First-principles data

Compound; Space group; System; Functional; net unpaired spin inside the atomic Voronoi polyhedron [electrons]; net s-electron spin within the atom's projector augmented-wave sphere [electrons]; l = 1 component of the spin population in the atom's PAW sphere [electrons]; Integrated d spin density inside the atomic PAW sphere [electrons]
α-quartz SiO2; P3221, No. 154; Fe_{i}, charge +2, spin 2, about C1 symmetry, nucleus: Si with 4 O at 1.60 to 1.68 Å, 3.6 Å from the atom with the most spin; HSE06; 0.002; 0.001; 0.001; 0.001